HSE06+D3 predicts that ferrocene (C10H10Fe) (P21/c) (external pressure of 3 GPa) has a mean electron effective mass of 2.95 electron masses.
rVV10 gives C12H16NiO2Se8 (P-1) (on the lattice of C12H16NiO2S8) a mean electron effective mass of 1.42 electron masses.